amorphous gallium zinc oxide with an atomic Ga:Zn ratio of 2:1, metal with the most spin at an O vacancy holding one H (charge 0; with one electron trapped on metals)
functional: HSE06 on r²SCAN geometries
remark: not checked against measurements; a learned potential made the glass; this method's Ga and In couplings were 30 to 70% too small in two measured radicals; the isotropic part lacks core polarization; such forms are almost never the stable ones; some sites may ionize in a larger cell; some sites aren't minima in HSE06
average isotropic hyperfine coupling of gallium-69 over 25 sites where that is Ga: 2624 MHz
minimum ⁶⁹Ga A_iso over 25 sites where that is Ga: 1052 MHz
isotropic ⁶⁹Ga hyperfine coupling, highest of 25 sites where that is Ga: 4204 MHz
⁶⁹Ga isotropic hyperfine constant a_iso, 1σ over 25 sites where that metal is Ga: 945 MHz

low-density a-InGaZnO4 (ρ = 5.24 g/cm³), Ga atom (neighbours O at 1.83, 1.83 and 1.84 Å; nearest metal Zn at 2.89 Å; 1.68 Å from the defect) with the most spin in its sphere at an O vacancy with one H 2.5 Å away (charge 0; as H on metal; the missing O was bonded to 1 Ga and 2 Zn; the metals nearest to the vacant site are Ga at 1.7 Å, Zn at 1.8 Å, Zn at 2.2 Å, Ga at 3.5 Å and Zn at 3.6 Å)
functional: HSE06 on r²SCAN geometries
remark: not checked against measurements; a learned potential made the glass; this method's Ga and In couplings were 30 to 70% too small in two measured radicals; the isotropic part lacks core polarization; this form is never the stable one in HSE06
isotropic average Tr(A)/3 of the ⁶⁹Ga hyperfine tensor: 1067 MHz
smallest-magnitude principal value of the ⁶⁹Ga hyperfine tensor: 1006 MHz
intermediate-magnitude principal component of the gallium-69 hyperfine interaction: 1006 MHz
largest-magnitude principal component of the gallium-69 hyperfine interaction: 1189 MHz

amorphous In-Ga-Zn oxide (In:Ga:Zn = 1:3:2), Ga atom (neighbours O at 1.82, 1.83, 1.85 and 1.89 Å; nearest metal In at 3.01 Å; 4.78 Å from the defect) at an O vacancy holding one H (charge 0; as H on metal; the missing O was bonded to 1 In and 2 Ga; nearest metals Ga at 1.8 Å, Ga at 2.0 Å, In at 2.4 Å, Zn at 3.3 Å and In at 3.6 Å)
functional: r²SCAN
remark: not checked against measurements; a learned potential made the glass; this method's Ga and In couplings were 30 to 70% too small in two measured radicals; the isotropic part lacks core polarization; this form is never the stable one in HSE06
isotropic average Tr(A)/3 of the ⁶⁹Ga hyperfine tensor: 40.6 MHz
smallest-magnitude principal value of the ⁶⁹Ga hyperfine tensor: 38.9 MHz
intermediate-magnitude principal component of the gallium-69 hyperfine interaction: 40.3 MHz
largest-magnitude principal component of the gallium-69 hyperfine interaction: 42.6 MHz

a-InGaZnO (In:Ga:Zn = 1:3:6), Ga atom (neighbours O at 1.82, 1.89 and 1.93 Å; nearest metal Zn at 2.72 Å; 2.33 Å from the defect) with the most spin in its sphere at an O vacancy holding one H (charge 0; as H on metal; the missing O was bonded to 1 In, 2 Ga and 1 Zn; nearest metals Zn at 1.7 Å, Ga at 1.9 Å, Ga at 2.3 Å, In at 2.7 Å and Ga at 3.2 Å)
functional: HSE06 on r²SCAN geometries
remark: not checked against measurements; a learned potential made the glass; it may ionize in a larger cell; this method's Ga and In couplings were 30 to 70% too small in two measured radicals; the isotropic part lacks core polarization; this form is never the stable one in HSE06
isotropic average Tr(A)/3 of the ⁶⁹Ga hyperfine tensor: 2323 MHz
smallest-magnitude principal value of the ⁶⁹Ga hyperfine tensor: 2257 MHz
intermediate-magnitude principal component of the gallium-69 hyperfine interaction: 2263 MHz
largest-magnitude principal component of the gallium-69 hyperfine interaction: 2447 MHz

a-InGaZnO (In:Ga:Zn = 1:4:1), Ga atom (neighbours O at 1.84, 1.94, 2.00 and 2.06 Å; H at 1.57 Å; nearest metal Ga at 2.92 Å; 1.57 Å from the defect) at an O vacancy with one H 2.3 Å away (charge 0; as H on metal; the missing O was bonded to 1 In and 2 Ga; the metals nearest to the vacant site are Ga at 1.7 Å, Ga at 2.0 Å, In at 2.2 Å, Zn at 3.1 Å and Ga at 3.2 Å)
functional: r²SCAN
remark: not checked against measurements; a learned potential made the glass; this method's Ga and In couplings were 30 to 70% too small in two measured radicals; the isotropic part lacks core polarization; this form is never the stable one in HSE06
isotropic average Tr(A)/3 of the ⁶⁹Ga hyperfine tensor: -94.0 MHz
smallest-magnitude principal value of the ⁶⁹Ga hyperfine tensor: -77.0 MHz
intermediate-magnitude principal component of the gallium-69 hyperfine interaction: -102 MHz
largest-magnitude principal component of the gallium-69 hyperfine interaction: -105 MHz